Simulation summary

3C-GaP, titanium interstitial defect (Ti_i), at the chemical-potential limit giving the lowest formation energy, Δμ(Ti) = -1.6 eV (elemental reference); r2SCAN with HSE06 band edges (remark: a lower state may be missing; the defect may not keep this charge in a larger cell; not checked against measurements); formation energy E_f of the defect with charge -2 for a Fermi level at the top of the valence band: 9.10 eV